According to r2SCAN+U shifted to the HSE06 gap, SrCo3P4O14 (space group #14) has a n_∞ of 1.69, a high-frequency dielectric constant of 2.86, a refractive index at a wavelength of 589 nm of 1.71, a long-wavelength birefringence of 0.021, a refractive-index anisotropy at 589 nm of 0.023 and a V_d of 65. According to DFT (r2SCAN), La2GeSi (space group #38) has a total magnetic moment per atom of 0.00 μB/atom.